Simulation summary

When tetragonal Zr5Ag (P4/mmm, tetragonal) is calculated with r²SCAN, the B0 is 96 GPa.

When tetragonal LaRhIrSnP (P4/nmm, tetragonal) is calculated with r²SCAN, the B0 is 153 GPa.